Computed values

[hybrid DFT (HSE06)] Ga4Se3S (P3m1): computed least direct gap = 1.80 eV
[hybrid DFT (HSE06)] NaGeTaO5 (C2/c): computed least direct gap = 5.16 eV, computed band gap with spin-orbit coupling = 5.14 eV
[hybrid DFT (HSE06)] ScGeS3 (C2/m): computed least direct gap = 2.07 eV
[hybrid DFT (HSE06)] Bi(IO₃)₂Cl (P3): computed least direct gap = 4.08 eV
[DFT (r2SCAN)] GeSi (P6₃mc): computed least direct gap = 1.05 eV
[hybrid DFT (HSE06)] AgRhS₂ (R3m): computed least direct gap = 1.81 eV
[r2SCAN+rVV10] GaAsCl (P-3m1): computed least direct gap = 0.79 eV
[hybrid DFT (HSE06)] Rb2NbVO6 (C2/m): computed least direct gap = 4.68 eV
[hybrid DFT (HSE06)] Li₂MgGeS₄ (I-4): computed least direct gap = 4.17 eV
[hybrid DFT (HSE06)] Ca₃Cu₂S₂F₄ (I4/mmm): computed least direct gap = 3.05 eV
[hybrid DFT (HSE06)] alpha-GeTe (R3m): computed least direct gap = 0.95 eV
[hybrid DFT (HSE06)] CdSb₂Se₄ (R-3m): computed least direct gap = 0.58 eV